Simulation summary

TiSn3S4Se4 [C2/m, No. 12], biaxially strained by +3% in the (010) plane, cell otherwise fixed by revTPSS → calculated energy band gap 0.00 eV
SiGe [P3m1, No. 156], under uniaxial strain of +3.6% in the [11-20] direction, other dimensions fixed by SCAN → calculated energy band gap 0.28 eV [measured: Si0.5Ge0.5 (alloy, amorphous): optical gap = 1.45 eV (film, hydrogenated a-Si,Ge:H, about 50 at.% Ge, glow discharge, Tauc plot)]